{"formula": "WCr2Si6", "sg": "C222", "case": "neutral antisite chromium on the tungsten sublattice (Cr_W), supercell size: 36 atoms, reference: pure elements", "xc": "MACE-MPA-0 (machine-learned potential)", "formation energy [eV]": -0.03}
{"formula": "α-ZrNI", "sg": "Pmmn", "case": "sheet, 1 layer", "xc": "r²SCAN+D3(BJ)", "mean distance to the nearest neighbour [Å]": 2.420, "height between the outermost atoms [Å]": 6.326, "lattice constant a [Å]": 3.745, "lattice constant b [Å]": 4.102}